First-principles data

Crystal, Symmetry, Method, Result
CoCrTeO6, P-31c, HSE, largest sphere-integrated Co moment magnitude 2.67 μ_B; largest sphere-integrated Cr moment magnitude 1.72 μ_B
monoclinic Fe2CdAsO4, C2/c, HSE, largest sphere-integrated Fe moment magnitude 3.36 μ_B; largest sphere-integrated As moment magnitude 0.10 μ_B
rhombohedral GaMn2CeO6, R3, HSE, largest sphere-integrated Mn moment magnitude 4.06 μ_B; largest sphere-integrated Ce moment magnitude 0.92 μ_B
monoclinic V4Al2O9, C2/c, HSE, largest sphere-integrated V moment magnitude 1.52 μ_B
monoclinic Ni3Ag4Sb2O10, C2/m, HSE, largest sphere-integrated Ni moment magnitude 1.71 μ_B
NaMgTiCl6, C2/c, HSE, largest sphere-integrated Ti moment magnitude 0.83 μ_B
CoAlOsO6, P-31c, HSE, largest sphere-integrated Co moment magnitude 2.68 μ_B; largest sphere-integrated Os moment magnitude 0.62 μ_B
monoclinic Sn2Y4Ge, C2/m, HSE, largest sphere-integrated Y moment magnitude 0.14 μ_B